First-principles data

Nb2Ru [P-3m1], (11-20) surface, thickness t = 6.7 Å by r²SCAN (remark: doubtful) -> density of states within about 0.2 eV of the Fermi energy 0.823 states/eV per atom
MnP-type PdSi [Pnma], (110) surface, 7.3 Å film by PBEsol -> density of states within about 0.2 eV of the Fermi energy 0.303 states/eV per atom